Calculated properties

r2SCAN gives B impurity in strained Si(001) under As (ε = +3.5%, Δμ_As = −0.04 eV) a surface free energy of 0.590 J/m^2, a Δμ at which the surface clears of -0.881 eV, an average surface stress of 2.00 N/m, a phase-boundary distance of 0.76 eV and a ΔE (segregation) of 0.0631 eV.